Calculated properties

Within r2SCAN on HSE06 geometries, Bi on Si's site in beta-Si3N4 (space group P63/m) (charge 0, spin 1/2, about Cs symmetry, nucleus: Si with 4 N at 1.71 to 1.73 Å, 4.22 Å from the atom with the most spin, mean of 2 alike) (remark: this charge is never the stable one) is found to have a net spin on the atom (in its Voronoi cell) of 0.002 electrons.

Within DD-PBE0 on HSE06 geometries, the Zr_Hf-Si_Hf associate in monoclinic hafnium oxide (space group #14) (charge -1, spin 1/2, about C1 symmetry, nucleus: Hf with 7 O at 2.03 to 2.24 Å, 3.46 Å from the atom with the most spin) is found to have a net spin on the atom (in its Voronoi cell) of 0.009 electrons.

Interstitial Co in zinc-blende SiGe (space group F-43m) (an ordered alloy, charge +1, spin 1, about Td symmetry, nucleus: Si with 4 Ge at 2.40 Å, 4.61 Å from the atom with the most spin, mean of 12 alike) was studied in PBEsol on HSE06 geometries, where its net spin on the atom (in its Voronoi cell) equals 0.013 electrons.

Os_Sn in tetragonal rutile tin dioxide (charge +3, spin 1/2, about D2h symmetry, nucleus: Os with 6 O at 1.85 to 1.89 Å, part of the defect and with the most spin) was studied in DD-PBE0 on HSE06 geometries, where its net spin on the atom (in its Voronoi cell) equals 0.672 electrons.

Within r2SCAN on HSE06 geometries, Mn_Si in 3C-silicon carbide (space group #216) (3C polytype, charge 0, spin 3/2, about Cs symmetry, nucleus: Si with 4 C at 1.88 to 1.89 Å, 3.09 Å from the atom with the most spin, mean of 2 alike, the lower in isotropic coupling's size of 2 such) is found to have a net spin on the atom (in its Voronoi cell) of 0.012 electrons.

Within HSE06 hybrid DFT, the Se_Si-Ge_Si associate in silicon (Si) (charge +1, spin 1/2, about C3v symmetry, nucleus: Si with 3 Si at 2.34 to 2.35 Å and 1 Se at 2.51 Å, 4.21 Å from the atom with the most spin, mean of 3 alike) (remark: probably depends on the cell's size) is found to have a net spin on the atom (in its Voronoi cell) of 0.102 electrons, a net s spin on the atom (in its PAW sphere) of 0.003 electrons and a net p spin on the atom (in its PAW sphere) of 0.035 electrons.

Within r2SCAN on HSE06 geometries, the Ca_Al-C_N associate in aluminum nitride (AlN) (charge +1, spin 1/2, about Cs symmetry, nucleus: Al with 4 N at 1.85 to 1.91 Å, 1.91 Å from the atom with the most spin, mean of 2 alike) (remark: this charge is never the stable one) is found to have a net spin on the atom (in its Voronoi cell) of -0.006 electrons.

Within PBEsol on HSE06 geometries, the Y_Al-Ga_Al associate in α-alumina (charge -1, spin 1/2, about C1 symmetry, nucleus: Y with 6 O at 2.03 to 2.34 Å, part of the defect, 2.75 Å from the atom with the most spin) (remark: this charge is never the stable one) is found to have a net spin on the atom (in its Voronoi cell) of 0.064 electrons.